Computed values

TaVNb₂Se₁₀ (Pm) by PBEsol (remark: doubtful: the cell and its end members may not have kept one structure) → energy of mixing from TaNbSe5 and VNbSe5 in the P2/m structure 3.043 meV/atom